Simulation summary

Ag₂CdAt₄ (I4̄2m)
functional: r²SCAN+rVV10
E_f: -0.28 eV atom⁻¹

Ni₃ZrO₅ (P3)
functional: r²SCAN+U
E_f: -2.02 eV atom⁻¹